Calculated properties

| Compound | Space group | Case | Theory | Result |
|---|---|---|---|---|
| cadmium metaborate (CdB₂O₄) | Cccm | +1.6% uniaxial strain along [100] | PBEsol | lowest ω_opt(Γ) (< 0 if imaginary) 43.01 1/cm; orientationally averaged electronic relative permittivity ε_r,∞ 3.542; zero-frequency electronic refractive index (directional average) 1.882 |
| double perovskite Ba₂CdWO₆ | Fm-3m | - | HSE06 | computed direct band gap 4.800 eV |